reaction Ru(CH2CHCHCH2)(PhEt)* → Ru(CH2CHCHCH)(PhEt)* + H* on Ru(10-15) precovered with 11.8 H per nm², 1.69 nm² cell, PhEt: ethylbenzene by optB88-vdW//rev-vdW-DF2 (remark: the same calculation in rev-vdW-DF2 missed its lab check on clean surfaces' barriers; an adsorbate's ring lies on the surface, and has nearly left its metal; the barrier may be too low, as DFT didn't follow the whole path) → reaction barrier measured from the adsorbed reactant 0.72 eV